r2SCAN+SOC predicts that a neutral W-on-Ta antisite (12-fold site) in Ta2NbW5 (Pmm2) (32-atom cell, from the pure elements) (remark: doubtful: it includes the strain energy of another functional's geometry) has an energy of formation of -0.12 eV.
r²SCAN gives YSc2N3 (Pmmn) an a-axis lattice constant of 3.265 Å, a lattice parameter b of 4.663 Å, a c of 9.844 Å, a crystal density of 4.894 g/cm3, a mean nearest-neighbor separation of 2.276 Å and a shortest interatomic distance of 2.251 Å.
r²SCAN gives Ge on the Al site in CsCl-type AlPd (1/16 substitution) an a-axis lattice constant of 3.055 Å, a ⟨d$_{NN}$⟩ (dopant site, 8-fold coordination) of 2.660 Å and a relative change in mean atomic volume of 0.359 %.
rVV10 predicts that a sheet of MnS5F (P1) (2 layers) has a density of states within about 0.2 eV of the Fermi energy of 0.303 states/eV per atom, a spin polarization near E$_{F}$ of 17.66 % and a highest spin moment of any atom of 3.453 μB.
optB86b-vdW predicts that O on the F site in tetragonal FHSr (P4/nmm) (1/8 substitution) (remark: doubtful: the moment doesn't fit the electron count, so bands are partly filled on this k-mesh) has a net magnetic moment of the simulation cell (spin only) of 0.532 μB and a highest spin moment of any atom of 0.081 μB.
GGA-PBEsol gives the (110) facet of tetragonal W-Ru-Zn compound WRu$_{2}$Zn (P4/mmm) (d$_{slab}$ = 6.5 Å) a surface energy γ of 2.65 J/m2.
r2SCAN+SOC predicts that tetragonal Ti-Pt-Au-Cu compound TiPtAuCu (I-4m2) has an average Fermi velocity of 1.764 10⁵ m/s.
LDA predicts that orthorhombic CaO$_{3}$Si (Cmcm) has a theoretical VBM–CBM gap of 3.40 eV.